compound; space group; system; functional; remark; result
monoclinic Li2AsPS6; Cm, no. 8; -; GLLB-SC; -; me* 2.67 m₀
NaLiS2; P3m1; -; rSCAN; -; me* 0.54 m₀
MgZnO2; C2/m; -; PBE; -; V/N 9.9 A^3/atom
monoclinic CrMnV2O8; C2/m, no. 12; +1% biaxial strain in the (001) plane; LDA; -; "maximum first-shell Cr–neighbour separation r_max 1.950 Å; lattice strain perpendicular to the (001) planes -0.702 %"
monoclinic InGa4AlN6; Cm, no. 8; -; PET-OMat-S (machine-learned potential); -; V/N 12.2 A^3/atom
orthorhombic Zn3S2Se; C222, no. 21; +2.4% uniaxial strain along [010]; PET-MAD-S 1.6+D3(BJ) (machine-learned potential); -; "E_strained − E_unstrained 3.314 meV atom⁻¹; axial stress under uniaxial loading (tensile positive) 2.424 GPa"
orthorhombic ordered W0.5Mo0.5Te2; Pmma, no. 51; -; rev-vdW-DF2; -; ΔEf -0.12 eV atom⁻¹
orthorhombic Si7Ge3Sn4; Imm2, no. 44; -; PBEsol; -; V/N 24.3 A^3/atom
orthorhombic Tl6VNbO8; Amm2, no. 38; +0.8% biaxial strain in the (001) plane; PBE; -; "cell length a 11.21 Å; unit-cell parameter b 8.511 Å; unit-cell parameter c 7.352 Å; ρ 7.090 g/cm³; average nearest-neighbor distance 2.096 Å; shortest Tl–neighbor distance in the first coordination shell 2.484 Å"
tetragonal lanthanum copper oxyselenide; P4/nmm, no. 129; -1.5% biaxial strain in the (110) plane, other dimensions held; PBEsol; without LO-TO splitting; highest Γ-point phonon frequency 458 cm^-1
Sr2TiSnO6; I4/m; +3% uniaxial strain along [001]; HSE06; -; theoretical Eg^dir 4.294 eV
cubic TiNiSi; F-43m, no. 216; -; MACE-MPA-0+D3(BJ) (machine-learned potential); -; softest optical mode frequency at q = 0 (negative if unstable) 257.1 cm^-1
SbInSeTe2; -; two-dimensional (2D) nanosheet, on the lattice of SbBiSeTe2; HSEsol; doubtful; electron affinity χ 4.47 eV
WMoN2; Pmma; -1.2% biaxial strain in the (010) plane; PBE; -; "cell length a 5.675 Å; unit-cell parameter b 2.886 Å; unit-cell parameter c 4.891 Å; ρ 12.76 g/cm³; average nearest-neighbor distance 2.167 Å; shortest Mo–neighbor distance in the first coordination shell 2.184 Å"
monoclinic Bi3SbSeTe5; Cm, no. 8; -; HSE06@PBE; -; theoretical VBM–CBM gap 0.83 eV
GaAlO3; R3m; -; MACE-MPA-0 (machine-learned potential); -; V/N 10.0 A^3/atom